Computed values

Compound	Symmetry	Theory	Result
Br2 Sn3 Te2	R$\bar{3}$m, rhombohedral	r²SCAN+rVV10	hole mass in the heaviest direction 1.30 mₑ; holes' distance to the next band at their edge 1.22 eV; electrons' least distance to the next band, among the states near their edge 0.30 eV; holes' least distance to the next band, among the states near their edge 0.86 eV; mean electron mass within the layers 0.18 mₑ
lead chloride iodide	Pnma, orthorhombic	r²SCAN+rVV10	hole mass in the heaviest direction 3.24 mₑ; holes' distance to the next band at their edge 0.42 eV; electrons' least distance to the next band, among the states near their edge 0.00 eV; holes' least distance to the next band, among the states near their edge 0.00 eV; mean mass of the heavier carrier 1.73 mₑ; ratio of the heavier carrier's mean mass to the lighter one's 4.00
ordered Ta$_{0.5}$Nb$_{0.5}$S$_{4}$	Cc, monoclinic	r²SCAN	hole mass in the heaviest direction 10.96 mₑ; holes' distance to the next band at their edge 1.13 eV; electrons' least distance to the next band, among the states near their edge 0.15 eV; holes' least distance to the next band, among the states near their edge 0.85 eV; distance from the electrons' edge to the other spin's 0.00 eV; distance from the holes' edge to the other spin's 0.00 eV
B1 Cu1 Ge1 O4	I$\bar{4}$, tetragonal	r²SCAN	hole mass in the heaviest direction 11.02 mₑ; holes' distance to the next band at their edge 0.57 eV; least vertical distance from the electrons' band to the next, near its edge 3.90 eV; holes' least distance to the next band, among the states near their edge 0.41 eV